* NbSc2KO6 [R3, #146]: MACE-MPA-0 (machine-learned potential) lowest q = 0 optical phonon frequency ν_opt (minus sign if imaginary) 121.0 1/cm